triclinic K2S2O7 (potassium disulfate) (P1, no. 1) by DFT (r2SCAN) → theoretical density 2.36 g/cc, cohesive energy E_c 4.29 eV/atom; vs experiment: K2S2O7 (monoclinic, C2/c): density = 2.512 g/cm³
orthorhombic Co2MgNi2Y (Imm2, no. 44) by DFT (r2SCAN) → theoretical density 6.74 g/cc, energy relative to the most stable decomposition products 28 meV/atom, cohesive energy E_c 4.29 eV/atom, density of states at the Fermi energy 0.43 per eV per atom
Pb2CdF6 (P-62m) by optB86b-vdW → theoretical density 8.32 g/cc, energy relative to the most stable decomposition products 16 meV/atom
orthorhombic Li6Sb3Y (Immm, no. 71) by DFT (r2SCAN) → theoretical density 3.90 g/cc, energy relative to the most stable decomposition products 51 meV/atom, cohesive energy E_c 2.95 eV/atom
rhombohedral FeS2 (iron disulphide) (R-3m, no. 166), no spin by DFT (PBE) → theoretical density 4.42 g/cc, cohesive energy E_c 3.98 eV/atom; vs experiment: FeS2 (Pa-3): cohesive energy = 1152.1 kJ/mol (298.15 K, atomisation enthalpy at 298 K); FeS2 (pyrite, Pa-3): density = 4.93 g/cm³
triclinic BaBi2F8 (P1, no. 1) by DFT (PBE) → theoretical density 6.58 g/cc, cohesive energy E_c 4.28 eV/atom
NaAs2F7 (Imm2) by r2SCAN+rVV10 → theoretical density 3.76 g/cc, energy relative to the most stable decomposition products 19 meV/atom, cohesive energy E_c 3.78 eV/atom
Mg2Zr7Pt (P4mm) by DFT (r2SCAN) → theoretical density 6.68 g/cc, cohesive energy E_c 5.08 eV/atom, density of states at the Fermi energy 1.012 per eV per atom